{"formula": "glassy HfO2/In2O3-doped ZnO (14.8 mol% HfO2 and 5.8 mol% In2O3)", "xc": "DFT-r2SCAN", "remark": "a learned potential made the glass", "static dielectric constant": 15.0}
{"formula": "amorphous La41Nb29Ta21Hf9 oxide", "xc": "r2SCAN with HSE06's shift", "remark": "a learned potential made the glass", "calculated Tauc optical gap [eV]": 4.59, "RI at 633 nm": 2.102}
{"formula": "glassy Hf0.43Si0.29Al0.28OxNy (N/(N+O) = 0.44)", "xc": "r2SCAN with HSE06's shift", "remark": "a learned potential made the glass", "calculated Tauc optical gap [eV]": 3.98, "RI at 633 nm": 2.111}
{"formula": "glassy Si0.72Zr0.22Mg0.06OxNy (N/(N+O) = 0.36)", "xc": "r2SCAN+rVV10", "remark": "a learned potential made the glass", "dens. [g/cm^3]": 3.336, "tensile modulus [GPa]": 124, "average coordination number of the cations": 4.42, "average bond length [angstrom]": 1.833, "energy of formation [eV atom⁻¹]": -2.35}
{"formula": "amorphous In36Zn36Sn28 oxide", "xc": "r2SCAN+rVV10", "remark": "a learned potential made the glass", "dens. [g/cm^3]": 6.389, "tensile modulus [GPa]": 108, "average coordination number of the cations": 5.15, "average bond length [angstrom]": 2.076, "energy of formation [eV atom⁻¹]": -1.71}
{"formula": "glassy Si0.85B0.15OxNy (N/(N+O) = 0.35)", "xc": "r2SCAN with HSE06's shift", "remark": "a learned potential made the glass", "calculated Tauc optical gap [eV]": 5.18, "RI at 633 nm": 1.672}
{"formula": "amorphous Si64N36 at 2.308 g/cm³", "xc": "r2SCAN+rVV10", "remark": "a learned potential made the glass", "tensile modulus [GPa]": 141, "average atomic coordination": 3.58, "average bond length [angstrom]": 2.006, "energy of formation [eV atom⁻¹]": -0.492, "hydrostatic pressure [GPa]": -3.4}
{"formula": "glassy Si0.44B0.36Y0.2OxNy (N/(N+O) = 0.2)", "xc": "r2SCAN+rVV10", "remark": "a learned potential made the glass", "dens. [g/cm^3]": 2.961, "tensile modulus [GPa]": 78.0, "average coordination number of the cations": 4.12, "average bond length [angstrom]": 1.801, "energy of formation [eV atom⁻¹]": -2.60}
{"formula": "glassy Hf0.94Ti0.06O2", "xc": "r2SCAN+rVV10", "remark": "a learned potential made the glass", "dens. [g/cm^3]": 9.075, "tensile modulus [GPa]": 137, "average coordination number of the cations": 6.31, "average bond length [angstrom]": 2.096, "energy of formation [eV atom⁻¹]": -3.69}
{"formula": "amorphous Ta45Si40Y15 oxynitride with 40% N", "xc": "DFT-HSE06", "remark": "a learned potential made the glass", "calculated Eg (with band tails) [eV]": 3.45}
{"formula": "glassy Se60Sb25Ge15", "xc": "r2SCAN+rVV10", "remark": "a learned potential made the glass", "dens. [g/cm^3]": 4.875, "tensile modulus [GPa]": 18.6, "average atomic coordination": 2.60, "average bond length [angstrom]": 2.539, "energy of formation [eV atom⁻¹]": -0.187}
{"formula": "amorphous Zn50Ge24W20In6 oxide", "xc": "DFT-r2SCAN", "remark": "a learned potential made the glass", "static dielectric constant": 11.1}